Calculations on SnCN₂ (P6₃/mmc) with r2SCAN yield a density ρ of 4.013 g/cm³, a mean nearest-neighbor separation of 1.570 angstrom, an a-axis length of 3.891 angstrom, a unit-cell edge length c of 10.02 angstrom and a mean bond length between the Sn site and its 6 nearest neighbours of 2.581 angstrom.
With r2SCAN, we obtain for Be2SnGeBi2As2 (C2) a density ρ of 6.434 g/cm³, a mean nearest-neighbor separation of 2.424 angstrom, an a-axis length of 8.230 angstrom, a cell length b of 11.84 angstrom, a unit-cell edge length c of 5.803 angstrom and a β angle of the conventional unit cell of 134.8 degrees.
With r2SCAN, we obtain for CsGeSbBr₆ (P312) a density ρ of 3.588 g/cm³, a mean nearest-neighbor separation of 2.911 angstrom, an a-axis length of 7.227 angstrom, a unit-cell edge length c of 8.255 angstrom and a mean bond length between the Ge site and its 6 nearest neighbours of 2.819 angstrom.
With r2SCAN, we obtain for Mg2ZnAl (P63/mmc) a density ρ of 3.095 g/cm³, a mean nearest-neighbor separation of 2.740 angstrom, an a-axis length of 4.463 angstrom, a unit-cell edge length c of 8.769 angstrom and a mean bond length between the Zn site and its 11 nearest neighbours of 2.852 angstrom.
Calculations on Ga₃B₂As₅ (I4̄m2) with r2SCAN yield a density ρ of 5.333 g/cm³, a mean nearest-neighbor separation of 2.286 angstrom, an a-axis length of 3.728 angstrom, a unit-cell edge length c of 27.13 angstrom and a mean bond length between the Ga site and its 4 nearest neighbours of 2.394 angstrom.
Calculations on AuSr₂O₂Br (R3̄m) with r2SCAN yield a density ρ of 5.749 g/cm³, a mean nearest-neighbor separation of 2.359 angstrom, an a-axis length of 4.081 angstrom, a unit-cell edge length c of 29.09 angstrom and a mean bond length between the Br site and its 12 nearest neighbours of 3.483 angstrom.
With r2SCAN, we obtain for L12 SnNi₃ (+3% biaxial strain in the (001) plane) a density ρ of 9.504 g/cm³, a mean nearest-neighbor separation of 2.606 angstrom, a min. Ni–1NN distance of 2.606 angstrom, a longest center-to-vertex distance in the Ni coordination polyhedron of 2.686 angstrom and a (001) out-of-plane strain of -3.233 %.
Calculations on GaRhPdTi (I4̄m2) with r2SCAN yield a density ρ of 9.442 g/cm³, a mean nearest-neighbor separation of 2.692 angstrom, an a-axis length of 3.984 angstrom, a unit-cell edge length c of 7.245 angstrom and a mean bond length between the Pd site and its 12 nearest neighbours of 2.734 angstrom.
With r2SCAN, we obtain for ZnAgCuPt (P4mm) a density ρ of 12.56 g/cm³, a mean nearest-neighbor separation of 2.587 angstrom, an a-axis length of 2.874 angstrom, a unit-cell edge length c of 6.916 angstrom and a mean bond length between the Cu site and its 12 nearest neighbours of 2.698 angstrom.
With HSE06+D3, we obtain for Al₂Cd₂Se₅ (P3̄m1) a density ρ of 5.072 g/cm³, a mean nearest-neighbor separation of 2.489 angstrom, an a-axis length of 3.943 angstrom, a unit-cell edge length c of 16.38 angstrom and a mean bond length between the Cd site and its 6 nearest neighbours of 2.776 angstrom.
With r2SCAN, we obtain for nickel orthovanadate (P1̄) a density ρ of 4.580 g/cm³, a mean nearest-neighbor separation of 1.763 angstrom, an a-axis length of 5.058 angstrom, a cell length b of 5.139 angstrom, a unit-cell edge length c of 6.486 angstrom and a mean distance between the Ni site and its first-shell neighbors of 1.961 angstrom. Measurements on Ni3V2O8 (Cmce) find a density of 4.86 g/cm³ (powder, X-ray density, X-ray and neutron diffraction).
With r2SCAN, we obtain for ordered Hg₀.₅Zn₀.₅S (Pmc2₁) a density ρ of 6.077 g/cm³, a mean nearest-neighbor separation of 2.391 angstrom, an a-axis length of 3.952 angstrom, a cell length b of 6.953 angstrom, a unit-cell edge length c of 6.565 angstrom and a mean bond length between the S site and its 4 nearest neighbours of 2.451 angstrom.
Calculations on CdEu₄STe₄ (R3m) with PBEsol yield a density ρ of 7.061 g/cm³, a mean nearest-neighbor separation of 3.052 angstrom, an a-axis length of 4.365 angstrom, a unit-cell edge length c of 53.98 angstrom and a mean bond length between the Eu site and its 6 nearest neighbours of 3.120 angstrom.
With r2SCAN, we obtain for Sc3Os3Ge2Si (P-62m) a density ρ of 10.34 g/cm³, a mean nearest-neighbor separation of 2.570 angstrom, an a-axis length of 6.965 angstrom, a unit-cell edge length c of 3.359 angstrom and a mean bond length between the Os site and its 12 nearest neighbours of 2.827 angstrom.
With r2SCAN, we obtain for PbSn₄Si₃ (R3m) a density ρ of 5.317 g/cm³, a mean nearest-neighbor separation of 2.609 angstrom, an a-axis length of 4.382 angstrom, a unit-cell edge length c of 43.18 angstrom and a mean bond length between the Pb site and its 4 nearest neighbours of 2.737 angstrom.
With r2SCAN, we obtain for rutile (titania) a density ρ of 4.250 g/cm³, a mean nearest-neighbor separation of 1.948 angstrom, an a-axis length of 4.597 angstrom, a unit-cell edge length c of 2.954 angstrom and a mean bond length between the Ti site and its 6 nearest neighbours of 1.959 angstrom. As measured, it has a density of 4.24 g/cm³ (rutile, specific gravity of mineral) and a = 4.584, c = 2.953 Å (rutile).